[r2SCAN] CeAgAs2 [P4/nmm], neutral Ce vacancy, 32-atom cell: density of states N(E) averaged over approximately EF ± 0.4 eV = 0.931 states/eV per atom, spin polarization near the Fermi level = 19.51 %, maximum local spin moment = 0.430 μB
[r2SCAN] vanadium molybdenum carbide (V2Mo2C3) [No. 12], (001) facet, d_slab = 10.2 Å: density of states N(E) averaged over approximately EF ± 0.2 eV = 0.563 states/eV per atom
[SOGGA] lithium barium silver phosphide (LiBa2AgP2) [No. 187], Pd on the Li site (PdLi), substitution level 1/4 (remark: doubtful): cell spin magnetic moment = 0.315 μB, maximum local spin moment = 0.082 μB
[AM05] Ti8C2N [C2/m], (001) surface, 9.0 Å film: density of states N(E) averaged over approximately EF ± 0.2 eV = 1.194 states/eV per atom
[PET-OMAD-S+D3(BJ) (machine-learned potential)] GaAlSeS [No. 156], sheet, 1 layer thick: heat of formation = -0.63 eV/atom
[PBEsol] TiSiO4 (titanium orthosilicate) [No. 109]: me* = 1.87 m₀
[HSE06] Sc4ZrPd5 intermetallic [No. 123]: calculated E_gap = 0.00 eV
[SOGGA] barium ruthenium oxide (Ba2Ru7O18) [No. 2], Co on the Ru site (CoRu) (site 3 of 4), substitution level 1/7 (remark: doubtful: it includes the strain energy of another functional's geometry): substitution energy E_sub = 0.72 eV